a free-standing (-111) film of 6 cation layers cut from monoclinic (P21/c) ZrO2, bare, doped with 2 Dy for Zr and 1 O vacancy per 44 Å² cell, dopants in the outermost cation layer by r²SCAN on r²SCAN+rVV10 geometries (remark: not checked against measurements) -> solution energy per Dy, taking up bixbyite Dy2O3 and giving off monoclinic ZrO2 -0.266 eV per Dy, change in E_vac(dopant side) − E_vac(far side) due to doping -0.98 eV